{"compound": "wurtzite cadmium selenide", "space_group": "#186", "system": "Ti at the Cd position (Ti_Cd)", "method": "HSE", "distance between Ti and its nearest neighbor Se in the +2 charge state [Å]": 2.41, "magnitude of the Ti displacement from its lattice site for defect charge +2 [Å]": 0.01, "distance between Ti and its nearest neighbor Se in the +1 charge state [Å]": 2.51, "magnitude of the Ti displacement from its lattice site for defect charge +1 [Å]": 0.01, "distance between Ti and its nearest neighbor Se in the 0 charge state [Å]": 2.60, "magnitude of the Ti displacement from its lattice site for defect charge 0 [Å]": 0.02}